DFT results

amorphous InGaZnO4 of low density (5.24 g/cm³), In atom (bonded to 6 O; 3.94 Å from the defect) at an O vacancy (charge 0; the missing O was bonded to 2 In and 1 Ga; nearest metals In at 2.4 Å, In at 2.5 Å, Ga at 3.1 Å, Ga at 3.4 Å and In at 3.5 Å) by HSE06 on r²SCAN geometries (remark: such values missed their lab check, which had only other elements; a learned potential made the glass) => quadrupole coupling C_Q of ¹¹⁵In 153 MHz